Computed values

HSE06 run on rutile TiO2, point defect H_{i}, M_tot = 0 μ_B at q = +1, M_tot = 1 μ_B at q = 0 (remark: depends on the cell's size; the host also self-traps holes; from an extrapolated curve; such barriers missed their lab check, and real ones can be far lower) finished: Marcus barrier height for hole trapping at the defect with charge 0 = 1.36 eV
HISS run on AlN, point defect Al_{N}, M_tot = 3 μ_B at q = +1, M_tot = 2 μ_B at q = 0 (remark: the carrier changes its orbital on the way; such barriers missed their lab check, and real ones can be far lower) finished: ΔE_b for e⁻ capture (Marcus), initial charge state +1 = 0.91 eV
DD-r2SCAN run on ZnTe (space group F-43m), Sb on Zn's site, net spin 0 μB at charge +1 and 1 μB at charge 0 (remark: one vibration describes it poorly; such barriers missed their lab check, and real ones can be far lower) finished: ΔE_b for e⁻ capture (Marcus), initial charge state +1 = 0.05 eV
DD-r2SCAN run on hexagonal La2O3 (space group P-3m1, #164), point defect Sb_{La}, M_tot = 1 μ_B at q = +1, M_tot = 0 μ_B at q = 0 (remark: one charge is never the lowest (negative U); the host also self-traps holes; such barriers missed their lab check, and real ones can be far lower) finished: Marcus barrier height for hole trapping at the defect with charge 0 = 0.25 eV
HSE06 run on 4H-SiC, V_{Si}-C_{Si} complex, at the h site of Si and the k site of Si, spin moment 3 μB in charge state -1 and 2 μB in charge state -2 (remark: the spin is unsure; such barriers missed their lab check, and real ones can be far lower) finished: ΔE_b for e⁻ capture (Marcus), initial charge state -1 = 0.15 eV
DD-r2SCAN run on ZnO, point defect P_{O}, M_tot = 1 μ_B at q = +6, M_tot = 0 μ_B at q = +5 (remark: it has rearranged away from the named sites; the same atoms are lower as another defect; an unsure charge correction; such barriers missed their lab check, and real ones can be far lower) finished: ΔE_b for e⁻ capture (Marcus), initial charge state +6 = 0.57 eV, height of the crossing point above the initial-state minimum in the configuration coordinate diagram, hole capture at q = +5 = 0.08 eV, Marcus barrier height for hole trapping at the defect with charge +5 = 0.05 eV
DD-r2SCAN run on monoclinic ZnGaInO4 (space group P2/m, #10), V_{Ga}-Sn_{Ga} complex, cation-ordered cell, M = 1 μB at charge +1, M = 2 μB at charge 0, metastable structure in charge state +1 (remark: may be a broken-symmetry spin state; one charge is never the lowest (negative U); the spin is unsure; the carrier's state changes on the way, so the curve is extrapolated; such barriers missed their lab check, and real ones can be far lower) finished: ΔE_b for e⁻ capture (Marcus), initial charge state +1 = 0.56 eV
r2SCAN run on β-Si3N4 (space group P63/m), C on Si's site next to Hf on Si's site, net spin 1 μB at charge -1 and 0 μB at charge -2 (remark: it has rearranged away from the named sites; one vibration describes it poorly; from an extrapolated curve; such barriers missed their lab check, and real ones can be far lower) finished: ΔE_b for e⁻ capture (Marcus), initial charge state -1 = 0.03 eV, height of the crossing point above the initial-state minimum in the configuration coordinate diagram, hole capture at q = -2 = 0.13 eV, Marcus barrier height for hole trapping at the defect with charge -2 = 0.13 eV